First-principles data

At the PBEsol level, tetragonal TiWAl₂ in I4/mmm, no. 139 shows a density of states within about 0.2 eV of the Fermi energy of 0.534 states/eV per atom and an average Fermi velocity of 4.411 10⁵ m/s.
According to r2SCAN+rVV10, L21 LaAu₂In has a density of states within about 0.2 eV of the Fermi energy of 0.442 states/eV per atom and an average Fermi velocity of 7.927 10⁵ m/s.
According to PBE, AuInHf2O6 in P4/mmm (remark: doubtful) has a density of states within about 0.2 eV of the Fermi energy of 0.250 states/eV per atom.
At the r2SCAN level, IrPt in Pm-3m shows a density of states within about 0.2 eV of the Fermi energy of 1.450 states/eV per atom, an average Fermi velocity of 3.812 10⁵ m/s and an energy relative to the Cmmm phase of 201.5 meV per atom.
At the rev-vdW-DF2 level, trigonal HfTiSSe₃ in P3m1, no. 156 (at 3 GPa) (remark: doubtful) shows a density of states within about 0.2 eV of the Fermi energy of 0.213 states/eV per atom.
At the WC level, hexagonal close-packed elemental ruthenium (at 2 GPa) shows a density of states within about 0.2 eV of the Fermi energy of 0.775 states/eV per atom and an average Fermi velocity of 6.965 10⁵ m/s.
Experimentally, FePt3 (Pm-3m) has an ordered moment of 3.3 μB (Cu3Au type, for Fe, 0 K, saturation moment). According to vdW-DF-C09, isoferroplatinum (FePt₃) (remark: not the ground state) has a density of states within about 0.2 eV of the Fermi energy of 1.127 states/eV per atom, an average Fermi velocity of 3.135 10⁵ m/s, a DOS spin polarization near E_F of -36.72 % and a maximum site-projected spin moment of 3.239 μ_B.
According to PBE, NbMoN2 in P-3m1 has a density of states within about 0.2 eV of the Fermi energy of 0.406 states/eV per atom and an average Fermi velocity of 5.923 10⁵ m/s.
According to r2SCAN, tetragonal Cr₂Tl in I4/mmm, no. 139 (+1% uniaxial strain along [001]) has a density of states within about 0.2 eV of the Fermi energy of 0.781 states/eV per atom and an average Fermi velocity of 3.529 10⁵ m/s.
According to PBEsol, SrPbZrRuO6 in Pmmm has a density of states within about 0.2 eV of the Fermi energy of 0.452 states/eV per atom.
According to revPBE, Cu3Au-type InPt₃ has a density of states within about 0.2 eV of the Fermi energy of 0.821 states/eV per atom, an average Fermi velocity of 3.697 10⁵ m/s, a VRH shear modulus G of 62.27 GPa, an E_VRH of 168.0 GPa, an elastic stiffness coefficient c11 of 240.2 GPa and an elastic stiffness coefficient c12 of 158.6 GPa.
At the PBEsol level, ε-dititanium nitride (at 4 GPa) shows a density of states within about 0.2 eV of the Fermi energy of 0.458 states/eV per atom.
At the SCAN level, tetragonal Mn₂ReCSn in P4/mmm, no. 123 (+1% biaxial strain in the (001) plane) shows a density of states within about 0.2 eV of the Fermi energy of 0.594 states/eV per atom, a DOS spin polarization near E_F of -67.46 % and a maximum site-projected spin moment of 2.864 μ_B.
At the r2SCAN level, rhombohedral CoNi₂Cu₂ in R3m, no. 160 shows a density of states within about 0.2 eV of the Fermi energy of 0.802 states/eV per atom, a DOS spin polarization near E_F of -60.51 % and a maximum site-projected spin moment of 1.911 μ_B.
According to WC, hexagonal Ni₄InBi in P6̄m2, no. 187 has a density of states within about 0.2 eV of the Fermi energy of 0.742 states/eV per atom.
At the PBE+D3(BJ) level, rhombohedral Ni₂STe in R3m, no. 160 shows a density of states within about 0.2 eV of the Fermi energy of 0.588 states/eV per atom and an average Fermi velocity of 5.088 10⁵ m/s.